1. Hg2CuTi-type Ti2CoSi: LDA (VWN) largest local spin magnetic moment μ_spin 1.306 μB